Computed values

When HfTiGe [P-62m] is calculated with r2SCAN, the 5d-projected local density of states at the Fermi level per eV per hafnium atom is 0.48, the 3d-projected local density of states at the Fermi level per eV per titanium atom is 0.72, the 4s-projected local density of states at the Fermi level per eV per germanium atom is 0.007 and the 4p-projected local density of states at the Fermi level per eV per germanium atom is 0.076. When Sc2Rh3Si [P63/mmc] is calculated with r2SCAN, the 3d-projected local density of states at the Fermi level per eV per scandium atom is 0.40, the 4d-projected local density of states at the Fermi level per eV per rhodium atom is 0.42 and the 3p-projected local density of states at the Fermi level per eV per silicon atom is 0.43. When Sc2Pd9Sb [P4/mmm] is calculated with r2SCAN, the 3d-projected local density of states at the Fermi level per eV per scandium atom is 0.19, the 4d-projected local density of states at the Fermi level per eV per palladium atom is 0.10, the 5s-projected local density of states at the Fermi level per eV per antimony atom is 0.013 and the 5p-projected local density of states at the Fermi level per eV per antimony atom is 0.21. When LaGaAl [Pnma] is calculated with r2SCAN, the 5d-projected local density of states at the Fermi level per eV per lanthanum atom is 0.94, the 4f-projected local density of states at the Fermi level per eV per lanthanum atom is 0.073, the 4s-projected local density of states at the Fermi level per eV per gallium atom is 0.030, the 4p-projected local density of states at the Fermi level per eV per gallium atom is 0.23 and the 3p-projected local density of states at the Fermi level per eV per aluminum atom is 0.23. When costibite cobalt antimony sulfide is calculated with r2SCAN, the 3d-projected local density of states at the Fermi level per eV per cobalt atom is 0.083, the 5s-projected local density of states at the Fermi level per eV per antimony atom is 0.008, the 5p-projected local density of states at the Fermi level per eV per antimony atom is 0.012 and the 3p-projected local density of states at the Fermi level per eV per sulfur atom is 0.022. We ran r2SCAN on YMoB3 [P2_1/m] and found that its 4d-projected local density of states at the Fermi level per eV per yttrium atom is 0.27, its 4d-projected local density of states at the Fermi level per eV per molybdenum atom is 0.50 and its 2p-projected local density of states at the Fermi level per eV per boron atom is 0.067. We ran r2SCAN on MgNiPt2 [Cmmm] and found that its 3d-projected local density of states at the Fermi level per eV per nickel atom is 1.16 and its 5d-projected local density of states at the Fermi level per eV per platinum atom is 0.36. We ran r2SCAN on Y2Cu2Sn3 [Cmcm] and found that its 4d-projected local density of states at the Fermi level per eV per yttrium atom is 0.47, its 3d-projected local density of states at the Fermi level per eV per copper atom is 0.067, its 5s-projected local density of states at the Fermi level per eV per tin atom is 0.016 and its 5p-projected local density of states at the Fermi level per eV per tin atom is 0.23. We ran r2SCAN on Sr2Ni3AgSb4 [P-4m2] and found that its 4d-projected local density of states at the Fermi level per eV per strontium atom is 0.24, its 3d-projected local density of states at the Fermi level per eV per nickel atom is 0.63, its 4d-projected local density of states at the Fermi level per eV per silver atom is 0.077, its 5s-projected local density of states at the Fermi level per eV per antimony atom is 0.040 and its 5p-projected local density of states at the Fermi level per eV per antimony atom is 0.38. We ran r2SCAN on CaScNi10 [Pmmm] and found that its 3d-projected local density of states at the Fermi level per eV per calcium atom is 0.15, its 3d-projected local density of states at the Fermi level per eV per scandium atom is 0.27 and its 3d-projected local density of states at the Fermi level per eV per nickel atom is 0.74. We ran r2SCAN on ordered Mg0.2Zn0.8Au [P4/mmm] and found that its 5d-projected local density of states at the Fermi level per eV per gold atom is 0.050 and its 3d-projected local density of states at the Fermi level per eV per zinc atom is 0.004. When Mn2Fe3Ge [I4_1/amd] is calculated with r2SCAN, the 3d-projected local density of states at the Fermi level per eV per manganese atom is 0.41, the 3d-projected local density of states at the Fermi level per eV per iron atom is 0.56, the 4s-projected local density of states at the Fermi level per eV per germanium atom is 0.008 and the 4p-projected local density of states at the Fermi level per eV per germanium atom is 0.24. When Sr2Ca3Rh2 [C2/m] is calculated with r2SCAN, the 4d-projected local density of states at the Fermi level per eV per strontium atom is 0.52, the 3d-projected local density of states at the Fermi level per eV per calcium atom is 0.31 and the 4d-projected local density of states at the Fermi level per eV per rhodium atom is 0.27. When Ti3VS4 [P2/m] is calculated with r2SCAN, the 3d-projected local density of states at the Fermi level per eV per titanium atom is 1.15, the 3d-projected local density of states at the Fermi level per eV per vanadium atom is 0.62 and the 3p-projected local density of states at the Fermi level per eV per sulfur atom is 0.065. When Hf3VGa2N2 [P3m1] is calculated with r2SCAN, the 5d-projected local density of states at the Fermi level per eV per hafnium atom is 0.43, the 3d-projected local density of states at the Fermi level per eV per vanadium atom is 0.53, the 4s-projected local density of states at the Fermi level per eV per gallium atom is 0.009, the 4p-projected local density of states at the Fermi level per eV per gallium atom is 0.12 and the 2p-projected local density of states at the Fermi level per eV per nitrogen atom is 0.041. We ran r2SCAN on AcThPt2 [R-3m] and found that its 6d-projected local density of states at the Fermi level per eV per actinium atom is 0.35, its 5f-projected local density of states at the Fermi level per eV per actinium atom is 0.10, its 6d-projected local density of states at the Fermi level per eV per thorium atom is 0.38, its 5f-projected local density of states at the Fermi level per eV per thorium atom is 0.17 and its 5d-projected local density of states at the Fermi level per eV per platinum atom is 0.041. When Y4N3 [Pm-3m] is calculated with r2SCAN, the 4d-projected local density of states at the Fermi level per eV per yttrium atom is 0.57 and the 2p-projected local density of states at the Fermi level per eV per nitrogen atom is 0.049. We ran r2SCAN on TiAuIn [P6_3/mmc] and found that its 3d-projected local density of states at the Fermi level per eV per titanium atom is 0.94, its 5d-projected local density of states at the Fermi level per eV per gold atom is 0.11, its 5s-projected local density of states at the Fermi level per eV per indium atom is 0.022 and its 5p-projected local density of states at the Fermi level per eV per indium atom is 0.15. We ran r2SCAN+U on Rb2Cr3MoF12 [C2/m] and found that its 3d-projected local density of states at the Fermi level per eV per chromium atom is 0.24, its 4d-projected local density of states at the Fermi level per eV per molybdenum atom is 0.017 and its 2p-projected local density of states at the Fermi level per eV per fluorine atom is 0.013. We ran r2SCAN+rVV10 on Sc6SnTe5 [C2/m] and found that its 3d-projected local density of states at the Fermi level per eV per scandium atom is 1.02, its 5s-projected local density of states at the Fermi level per eV per tin atom is 0.005, its 5p-projected local density of states at the Fermi level per eV per tin atom is 0.081, its 5s-projected local density of states at the Fermi level per eV per tellurium atom is 0.005 and its 5p-projected local density of states at the Fermi level per eV per tellurium atom is 0.060. We ran r2SCAN+rVV10 on Ac2RhBr [R-3m] and found that its 6d-projected local density of states at the Fermi level per eV per actinium atom is 0.26, its 5f-projected local density of states at the Fermi level per eV per actinium atom is 0.037, its 4d-projected local density of states at the Fermi level per eV per rhodium atom is 0.035 and its 4p-projected local density of states at the Fermi level per eV per bromine atom is 0.010. When Li2Sr2Ge3 [Cmcm] is calculated with r2SCAN, the 4d-projected local density of states at the Fermi level per eV per strontium atom is 0.37, the 4s-projected local density of states at the Fermi level per eV per germanium atom is 0.014 and the 4p-projected local density of states at the Fermi level per eV per germanium atom is 0.61. When NbV6W2 [P-1] is calculated with r2SCAN, the 4d-projected local density of states at the Fermi level per eV per niobium atom is 0.61, the 3d-projected local density of states at the Fermi level per eV per vanadium atom is 1.09 and the 5d-projected local density of states at the Fermi level per eV per tungsten atom is 0.49. We ran r2SCAN on YPt6Ge [P4/mmm] and found that its 4d-projected local density of states at the Fermi level per eV per yttrium atom is 0.086, its 5d-projected local density of states at the Fermi level per eV per platinum atom is 0.55, its 4s-projected local density of states at the Fermi level per eV per germanium atom is 0.015 and its 4p-projected local density of states at the Fermi level per eV per germanium atom is 0.085. We ran r2SCAN on V2GaGe2 [Cmce] and found that its 3d-projected local density of states at the Fermi level per eV per vanadium atom is 1.03, its 4s-projected local density of states at the Fermi level per eV per gallium atom is 0.031, its 4p-projected local density of states at the Fermi level per eV per gallium atom is 0.087, its 4s-projected local density of states at the Fermi level per eV per germanium atom is 0.024 and its 4p-projected local density of states at the Fermi level per eV per germanium atom is 0.17. We ran r2SCAN on Sc2AuIn [Fm-3m] and found that its 3d-projected local density of states at the Fermi level per eV per scandium atom is 0.83, its 5d-projected local density of states at the Fermi level per eV per gold atom is 0.12, its 5s-projected local density of states at the Fermi level per eV per indium atom is 0.012 and its 5p-projected local density of states at the Fermi level per eV per indium atom is 0.19. We ran r2SCAN on Ba3Rh7P2 [R-3m] and found that its 5d-projected local density of states at the Fermi level per eV per barium atom is 0.33, its 4d-projected local density of states at the Fermi level per eV per rhodium atom is 0.66 and its 3p-projected local density of states at the Fermi level per eV per phosphorus atom is 0.34. When CuAg2In2 [C2/c] is calculated with r2SCAN, the 3d-projected local density of states at the Fermi level per eV per copper atom is 0.063, the 4d-projected local density of states at the Fermi level per eV per silver atom is 0.034, the 5s-projected local density of states at the Fermi level per eV per indium atom is 0.082 and the 5p-projected local density of states at the Fermi level per eV per indium atom is 0.29. When SrAg [Cmcm] is calculated with r2SCAN, the 4d-projected local density of states at the Fermi level per eV per strontium atom is 0.73 and the 4d-projected local density of states at the Fermi level per eV per silver atom is 0.028. We ran r2SCAN on La2YAlO [P4/mmm] and found that its 5d-projected local density of states at the Fermi level per eV per lanthanum atom is 0.91, its 4f-projected local density of states at the Fermi level per eV per lanthanum atom is 0.12, its 4d-projected local density of states at the Fermi level per eV per yttrium atom is 0.77, its 3p-projected local density of states at the Fermi level per eV per aluminum atom is 0.28 and its 2p-projected local density of states at the Fermi level per eV per oxygen atom is 0.065. When Ca2Pt2Ge3 [Cmcm] is calculated with r2SCAN, the 3d-projected local density of states at the Fermi level per eV per calcium atom is 0.22, the 5d-projected local density of states at the Fermi level per eV per platinum atom is 0.22, the 4s-projected local density of states at the Fermi level per eV per germanium atom is 0.018 and the 4p-projected local density of states at the Fermi level per eV per germanium atom is 0.27. When TiAg2 [P4/nmm] is calculated with r2SCAN, the 3d-projected local density of states at the Fermi level per eV per titanium atom is 0.81 and the 4d-projected local density of states at the Fermi level per eV per silver atom is 0.046.